formula & symmetry & theory & result \\
\hline
PdK₂I₂Br₄ & I4/mmm & r²SCAN+rVV10 & theoretical band gap 0.39 eV \\
ReVB & Ima2 & r2SCAN & net magnetic moment 0.00 μB/atom \\